Calculated properties

MgTiTeO6 (P312)
functional: hybrid DFT (HSE06)
remark: without LO-TO splitting
maximum zone-center phonon frequency (no LO-TO splitting): 714 cm^-1

BaIrZnIn (R3m)
functional: PET-OMAD-S (machine-learned potential)
remark: without LO-TO splitting
maximum zone-center phonon frequency (no LO-TO splitting): 197 cm^-1